Computed values

[band alignment in G0W0 (on r2SCAN's bands)] BaTiN2 (barium titanium nitride) in P4/nmm, (001)-oriented surface: IP (G0W0) = 2.47 eV, depth of the G0W0 conduction band minimum below the vacuum level at the most stable surface = 0.62 eV